Calculated properties

1. (001) Ti<sub>3</sub>MoC<sub>3</sub> surface in Cmcm, orthorhombic: GGA-PBEsol work function 4.2 eV
2. CuGa2Te4 in I-42m: r2SCAN+rVV10 mass density 5.87 g cm⁻³, E<sub>compound</sub> − E<sub>competing</sub> phases 39 meV/atom, cohesive energy 3.15 eV per atom, electronic DOS g(E<sub>F</sub>) 0.48 per eV per atom